DFT results

CH3C(C)O adsorbed on the Cu(111) surface was studied in rev-vdW-DF2, where its d_min(C–Cu), adsorbate C to surface Cu equals 1.92 Å, its d_min(O–Cu), adsorbate O to surface Cu equals 2.07 Å, its r_max(C–C), adsorbate-internal bonds equals 1.50 Å, its internal C-H bond length of the adsorbate equals 1.10 Å and its internal C-O bond length of the adsorbate equals 1.28 Å.